hexagonal MoZrN₂ (space group P-6) was studied in DFT-r2SCAN, where its density of states N(E) averaged over approximately EF ± 0.4 eV equals 0.197 states/eV per atom.
Within DFT-PBEsol, TaW3Mo4Ru4Pt4 (space group Immm) (-4.5% biaxial strain in the (001) plane) is found to have a density of states N(E) averaged over approximately EF ± 0.4 eV of 0.680 states/eV per atom, a strain energy Es of 106.2 meV/atom and a direction-averaged in-plane stress σip (positive for tension) of -26.97 GPa.
Within DFT-r2SCAN, rhombohedral Gd₃ZnO (space group R-3m) (in the unit cell of MgGd₃O) is found to have a density of states N(E) averaged over approximately EF ± 0.4 eV of 0.706 states/eV per atom, a GH of 38.48 GPa, a Hill-averaged Young's modulus of 94.70 GPa, an elastic stiffness c11 of 107.8 GPa, an elastic stiffness c12 of 34.78 GPa and an elastic stiffness c13 of 34.40 GPa.
hexagonal PtMn₃Nb₂ (space group P6₃/mmc) was studied in r²SCAN-L, where its density of states N(E) averaged over approximately EF ± 0.4 eV equals 1.009 states/eV per atom.